Computed values

compound  space group  functional  result
Ru3Al5  Cmm2, no. 35  HSE  calculated Eg 0.00 eV
MgZn5S2Se2Te2  P1  PET-MAD-S 1.6 (machine-learned potential)  transverse wave speed cT in a polycrystalline solid 2.343 km s⁻¹; Debye characteristic temperature from elastic data 270.1 K
Rb3O4F  I4/mmm, no. 139  r²SCAN  heat of formation -1.30 eV atom⁻¹
RbNa2AgO2  Pnnm  PBE0+SOC  calculated Eg 3.83 eV